r2SCAN ΔSCF run on non-crystalline In-Zn oxide of metal composition In:Zn = 1:1, O atom (neighbours Zn at 1.96 Å (which has 4 O), In at 2.02 Å (5 O), In at 2.14 Å (6 O)), non-defective cell, melt-quench realization 1 (remark: not checked against measurements; a learned potential made the glass) finished: O 1s core-level binding energy shift relative to the O average in the defect-free film = -0.31 eV
B3LYP-D4/C-PCM run on the intermediate in the aqueous cleavage of the Ge-Ge bond of GeH(GeH3)(OH)-GeH3 (a cluster model of germanium) by HF2⁻, 3 further explicit waters, etchant at 1 mol/L, direct path with no adduct; at this point: with the bond broken and a new group on the center finished: interatomic distance r(Ge-Ge) for the bond to the departing group = 3.926 Å, new Ge–F bond length = 1.817 Å, new bond–leaving group bond angle = 147 deg
r2SCAN-D4//ωB97X-D3(BJ) run on the gas-phase ion-pair formation e⁻ + Co(EtCp) → Co⁺ + EtCp⁻ + e⁻ (remark: not checked against measurements) finished: thermochemical threshold at 0 K = 9.15 eV
r2SCAN+rVV10 run on substrate-free film of 10 cation planes cut parallel to (110) from a halite-type MgO crystal (Fm-3m), (2×2) cell, NH-for-O substitution at a coverage of 2 per 50 Å² on each side (remark: not checked against measurements; sensitive to the arrangement of H) finished: mean bond distance of NH bridging 4 cations on the side with the higher vacuum level = 2.16 Å, average Bader charge q(NH) at sites with 4 nearest-neighbour cations on the face of higher vacuum level = -1.59 e, ⟨dM–O⟩ for μ_4-O at the higher-E_vac surface = 2.02 Å, average Bader charge of O bonded to 4 cations at the surface with the higher vacuum level = -1.64 e
RPBE//rev-vdW-DF2 run on Ru(CH3C(CH2)C(CH2)CH2) adsorbed on Ru/Si-terminated CsCl-type RuSi(110) (remark: the same calculation in rev-vdW-DF2 missed its lab check) finished: E_form (ref. Ru(s), CH4(g), H2(g)) = 7.58 eV
ωB97M-V//ωB97X-D3(BJ) run on gaseous GaFBr2, name: dibromofluorogallium finished: Ga 4s contribution to the orbital occupied by the extra electron at the optimized anion geometry = 37 %, Br 4p contribution to the orbital occupied by the extra electron at the optimized anion geometry = 30 %, Ga 4p contribution to the orbital occupied by the extra electron at the optimized anion geometry = 20 %, F 2p contribution to the orbital occupied by the extra electron at the optimized anion geometry = 6 %, share of the attached electron's orbital in the relaxed anion not accounted for by the isolated atoms' occupied shells = 8 %, √⟨r²⟩ of the excess-electron orbital at the anion's equilibrium structure = 2.1 Å
scalar-relativistic r2SCAN run on free pair of neutral cesium and tantalum atoms, putative electronic ground state finished: highest occupied orbital eigenvalue εH at 0.9 Å = -4.13 eV, highest occupied orbital eigenvalue εH at 1 Å = -4.11 eV, highest occupied orbital eigenvalue εH at 1.1 Å = -4.06 eV, highest occupied orbital eigenvalue εH at 1.2 Å = -4.13 eV, highest occupied orbital eigenvalue εH at 1.3 Å = -4.25 eV, highest occupied orbital eigenvalue εH at 1.4 Å = -4.08 eV
PBE0-D3(BJ)//ωB97X-D3(BJ) run on the gas-phase ion-pair formation e⁻ + SbF2 → SbF⁺ + F⁻ + e⁻ (remark: not checked against measurements) finished: thermochemical threshold at 0 K = 9.85 eV
B2GP-PLYP-D3(BJ)//ωB97X-D3(BJ) run on the gas-phase dissociative ionization e⁻ + Rh(CO)(PMe3) → Rh(PMe3) + CO⁺ + 2 e⁻ (remark: not checked against measurements) finished: thermochemical threshold at 0 K = 15.93 eV
optB88-vdW//rev-vdW-DF2 run on surface step Al(Me-amd)Cl2* → AlCl2* + Me-amd* on the Al/Co-terminated CoAl(110) surface, Me-amd: N,N'-dimethylacetamidinate (remark: this method puts whole depositions too far uphill) finished: ΔE_rxn (species adsorbed separately) = 0.17 eV
transition-state theory on rev-vdW-DF2//r2SCAN+rVV10 run on clean Ge(111)-(2×2) with adatoms, reaction GeH4(g) → GeH3* + H* (dissociative adsorption; GeH3 goes to the Ge rest atom and H to the Ge adatom) at an adatom and the nearest rest atom (bare Ge and bare Ge), in-plane supercell area 1.66 nm² (remark: r2SCAN+rVV10 missed its lab check on barriers) finished: common logarithm of the barrier-crossing frequency per free site, in s⁻¹, from the gas at 1 Torr and 300 °C = -3.4, common logarithm of the barrier-crossing frequency per free site, in s⁻¹, from the gas at 1 Torr and 400 °C = -2.5, common logarithm of the barrier-crossing frequency per free site, in s⁻¹, from the gas at 1 Torr and 500 °C = -1.8, log10 of the surface reaction rate constant in s⁻¹, starting from the adsorbed state, at 300 °C = 3.3, log10 of the surface reaction rate constant in s⁻¹, starting from the adsorbed state, at 400 °C = 4.4, log10 of the surface reaction rate constant in s⁻¹, starting from the adsorbed state, at 500 °C = 5.2
HSE06 on r2SCAN geometries run on non-crystalline Ga-Zn oxide of metal composition Ga:Zn = 5:1, Zn atom (neighbours O at 1.92, 1.94 and 1.97 Å; nearest metal Ga at 3.10 Å; 4.38 Å from the defect) at an O vacancy (charge +1; the missing O was bonded to 3 Ga and 1 Zn; nearest metals Ga at 1.6 Å, Zn at 2.2 Å, Ga at 2.5 Å, Ga at 2.5 Å and Ga at 3.2 Å) (remark: a learned potential made the glass; this form is never the stable one in HSE06) finished: s-channel spin population in the atom's projector augmented-wave sphere = 0.008 electrons, p-projected spin density integrated over the atomic PAW sphere = 0.005 electrons, spin-up minus spin-down d occupation in the atom's PAW sphere = 0.001 electrons
rev-vdW-DF2 run on clean TiN(100) surface, ordered monolayer of the carboxylic acid C3H6O2 (R-COOH → RCOO* + ½ H2, R = ethyl), grafting density 4.48 molecules/nm², 2 per simulation cell (remark: not checked against measurements) finished: per-molecule reaction energy ΔEr (from the uncoated surface and gaseous reactant, ΔEr < 0 favorable) = -2.39 eV, ΔE_rxn per unit area (vs uncoated surface + gas, negative if exothermic) = -10.7 eV/nm², Φ_bare = 3.18 eV
RPBE + defect scattering theory run on monoclinic CuAl (C2/m), Ti substitutional on Al, Al 4i site having Cu as its 1NN at 2.43 Å, cell setting with β = 125° (remark: not checked against measurements) finished: average residual resistivity per at.% over crystal directions, dilute limit = 24.1 μΩ cm per at.%
r2SCAN meta-GGA run on amorphous multicomponent oxide with In, Ga and Zn cations in a mole ratio of 4:1:1, O atom (bonded to 4 In; 3.41 Å from the defect) at an O vacancy (charge +2; the missing O was bonded to 4 In; nearest metals In at 2.3 Å, In at 2.3 Å, In at 2.5 Å, In at 2.6 Å and Ga at 3.7 Å) (remark: such values missed their lab check; a learned potential made the glass) finished: NQCC C_Q for ¹⁷O = -2.53 MHz, electric field gradient asymmetry parameter = 0.74
ωB97M-V//ωB97X-D3(BJ) run on gaseous Mo(NtBu)F2, name: (tert-butylimido)difluoromolybdenum finished: energy of the optimised cation relative to the vertically ionised molecule = -0.53 eV, energy change of the anion on relaxation from the neutral geometry = -0.07 eV